| Crystal | Space group | Case | Functional | Result |
|---|---|---|---|---|
| MnFe2Co3 | P4/mmm | (101) surface, 10.7 Å film | DFT-r2SCAN | net magnetization 2.5 μ_B/atom |
| YO2(010) | #12 | 3.7 Å slab | DFT-PBEsol | ionization potential (IP) 4.7 eV |